ordered Mg0.25Cd0.25Zn0.5O [#10] by DFT-PBEsol => energy of mixing ΔE_mix (reference states: MgZnO2 and CdZnO2, both in space group R-3m) 42.94 meV per atom
ordered Mg0.375Cd0.125Zn0.5O [#166] by DFT-PBEsol => energy of mixing ΔE_mix (reference states: MgZnO2 and CdZnO2, both in space group R-3m) 35.61 meV per atom